At the r2SCAN+D3(BJ) level, Ga5N4 (space group R-3m) shows a lowest zone-center optical phonon frequency (negative if imaginary) of 61.54 1/cm.